First-principles data

[HSE06 + SOC] double perovskite Ba2O6ScTa, p-type transport: highest power factor over relaxation time (300 K) = 36 ×10¹⁰ W/(m K² s), highest power factor over relaxation time (600 K) = 66 ×10¹⁰ W/(m K² s), highest power factor over relaxation time (900 K) = 82 ×10¹⁰ W/(m K² s)
[r2SCAN + SOC] AsBePSn (I212121, no. 24), p-type transport (remark: The undoped crystal's own electrons and holes change the coefficient by 10 μV/K or more up to 10¹⁸ per cm³ at 900 K, and the second set's often at heavier doping and lower temperature too. Those values hang on the gap, and on giving electrons and holes the same relaxation time. r2SCAN usually makes a gap too narrow. HSE06 gives these bands a gap of 1.33 eV): highest power factor over relaxation time (300 K) = 8.6 ×10¹⁰ W/(m K² s), highest power factor over relaxation time (600 K) = 30 ×10¹⁰ W/(m K² s), highest power factor over relaxation time (900 K) = 60 ×10¹⁰ W/(m K² s)
[HSE06 + SOC] F6GaLa (Fm-3m, no. 225), p-type transport (remark: The holes are so heavy that they may hop rather than move in bands, which the calculation assumes): highest power factor over relaxation time (300 K) = 19 ×10¹⁰ W/(m K² s), highest power factor over relaxation time (600 K) = 22 ×10¹⁰ W/(m K² s), highest power factor over relaxation time (900 K) = 24 ×10¹⁰ W/(m K² s)
[r2SCAN + SOC] Bi2O2S (Pnnm), electrons (remark: The undoped crystal's own electrons and holes change the coefficient by 10 μV/K or more up to 10¹⁸ per cm³ at 900 K, and the second set's often at heavier doping and lower temperature too. Those values hang on the gap, and on giving electrons and holes the same relaxation time. r2SCAN usually makes a gap too narrow. HSE06 gives these bands a gap of 1.25 eV): highest power factor over relaxation time (300 K) = 3.5 ×10¹⁰ W/(m K² s), highest power factor over relaxation time (600 K) = 11 ×10¹⁰ W/(m K² s), highest power factor over relaxation time (900 K) = 23 ×10¹⁰ W/(m K² s)